compound; space group; theory; effective mass of electrons [m₀]
rhombohedral Sc₃Y₂N₅; R-3m, no. 166; SCAN; 0.21